| crystal | space group | functional | result |
|---|---|---|---|
| Sn2Ge | Fm-3m | DFT-LDA | volume 26.2 Å³ per atom |
| V3W5 | Cmmm | LAK | reflectance at 589 nm 57.56 %; refractive index at 589 nm 3.540; refractive index at 193 nm 1.329; extinction coefficient at 193 nm 3.328 |